{"compound": "orthorhombic Ta₂WSi₆ (001)", "space_group": "C222", "system": "t_film = 6.5 Å", "method": "PBE", "N(E) within ~0.2 eV of E_F [states/eV per atom]": 0.775}
{"compound": "hexagonal ZrNiAl (101̄0)", "space_group": "P6̄2m", "system": "t_film = 5.9 Å", "method": "PBEsol", "surface energy γ [J/m²]": 2.33}
{"compound": "trigonal InGa₃Se₂S₂", "space_group": "P3m1", "system": "P_{Se} defect (site 1 of 2), site fraction 1/8", "method": "vdW-DF", "remark": "doubtful: it includes the strain energy of another functional's geometry", "substitutional energy [eV]": 1.50}
{"compound": "monoclinic AgGaAsBr (010)", "space_group": "Cc", "system": "t_film = 4.2 Å", "method": "WC", "remark": "doubtful: it includes the strain energy of another functional's geometry", "surface energy γ [J/m²]": 0.21}
{"compound": "tetragonal Y₂VPO₈", "space_group": "I4̄m2", "method": "r²SCAN", "average electron effective mass [m_0]": 1.87}
{"compound": "Sb2Ge3O9", "space_group": "P63/m", "system": "sheet, 2 layers", "method": "r2SCAN+D3(BJ)", "average electron effective mass [m_0]": 1.87}
{"compound": "TaNbC2", "space_group": "P-6m2", "system": "Bi substituting for Ta, 1 in 8", "method": "PW91", "remark": "doubtful: it includes the strain energy of another functional's geometry", "substitutional energy [eV]": 6.18}
{"compound": "monoclinic K₂TaNbO₆", "space_group": "Pm", "system": "v_{K}⁰ defect, 30-atom simulation cell", "method": "PBEsol", "remark": "doubtful: the cells may differ in a second way, such as a distortion that only some of them made, so their differences needn't come from the stated change", "largest displacement magnitude among host-lattice atoms [Å]": 0.110}